Simulation summary

## trigonal Ga₄NP₂Sb(112̄0) slab [P3m1, #156], 7.6 Å film
r2SCAN meta-GGA results
surface energy σ: 0.19 J/m2

## SrCaInN [Cmcm], (001) surface, 7.4 Å film
DFT-LDA results
remark: doubtful: it includes the strain energy of another functional's geometry
surface energy σ: 0.85 J/m2

## B20 NiSi(001) slab [P2₁3, #198], 6.7 Å film
r2SCAN+rVV10 results
remark: doubtful: it includes the strain energy of another functional's geometry
surface energy σ: 1.24 J/m2

## tetragonal Zr₄PtSi(101) slab [P4/mcc, #124], 6.2 Å film
HSE12 results
remark: doubtful: it includes the strain energy of another functional's geometry
surface energy σ: 1.96 J/m2

## rhombohedral ordered Sn₀.₂Ge₀.₈S₀.₄Se₀.₆(112̄0) slab [R3m, #160], 3.9 Å film
MACE-MPA-0 (machine-learned potential) results
surface energy σ: 0.10 J/m2

## orthorhombic SrMg₂Ag(001) slab [Cmcm, #63], 4.2 Å film
PET-OMAD-S (machine-learned potential) results
surface energy σ: 0.72 J/m2

## orthorhombic Ag₂In(001) slab [Cmcm, #63], 12.0 Å film
DFT (PBEsol) results
surface energy σ: 0.71 J/m2

## orthorhombic Co₃Si(110) slab [Cmcm, #63], 14.2 Å film
BLYP results
remark: doubtful: it includes the strain energy of another functional's geometry
surface energy σ: 1.41 J/m2

## tetragonal SrMnSi(100) slab [P4/nmm, #129], 7.9 Å film
DFT-LDA results
remark: doubtful: it includes the strain energy of another functional's geometry
surface energy σ: 1.11 J/m2

## Hg3ZnSe2Te2 [R3m], (11-20) surface, 11.0 Å film
r2SCAN+rVV10 results
remark: doubtful: it includes the strain energy of another functional's geometry
surface energy σ: 0.22 J/m2

## tetragonal ScPd₂In₇(100) slab [I4/mmm, #139], 4.5 Å film
r2SCAN meta-GGA results
surface energy σ: 0.89 J/m2

## tetragonal Na₂TlNbO₄(100) slab [I4̄2m, #121], 14.7 Å film
vdW-DF3-opt1 results
remark: doubtful: it includes the strain energy of another functional's geometry
surface energy σ: 0.62 J/m2

## triclinic Ca₃SiO₄Br₂(110) slab [P1̄, #2], 8.8 Å film
r2SCAN+rVV10 results
remark: doubtful: it includes the strain energy of another functional's geometry
surface energy σ: 0.85 J/m2

## NbPtSi [Pnma], (010) surface, 9.5 Å film
BEEF-vdW results
remark: doubtful: it includes the strain energy of another functional's geometry
surface energy σ: 2.38 J/m2

## UHg2 [P6/mmm], (10-10) surface, 4.4 Å film
PBEsol+SOC results
remark: doubtful: the reference from which the result counts may be unsound
surface energy σ: 1.07 J/m2

## tetragonal La₃ScZn₄(110) slab [P4/mmm, #123], 12.3 Å film
DFT (PBEsol) results
surface energy σ: 0.95 J/m2